adsorbate-free bixbyite In2O3(111), etch step *OH + *OH → *O + H2O(g) (H2O forming from OH and a neighbouring OH; once the site has reacted with 2 HCl), periodic slab with a lateral area of 1.78 nm²
functional: r2SCAN+rVV10
O-H distance at the transition state (a bond that the reaction forms): 1.10 Å
oxygen–hydrogen separation in the transition state for the bond that breaks: 1.43 Å
O-In distance at the transition state (a bond that the reaction breaks, shortest of 3): 2.37 Å
O-In distance at the transition state (a bond that the reaction breaks, longest of 3): 3.81 Å
lower bound on the imaginary frequency of the transition state: 313 cm^-1